Calculated properties

crystal  symmetry  system  functional  remark  ΔE_sub [eV]
InGa3TeSe3  P3m1, trigonal  iodine at the selenium position (site 2 of 3), 1-in-12 replacement  r2SCAN+D3(BJ)  doubtful  1.32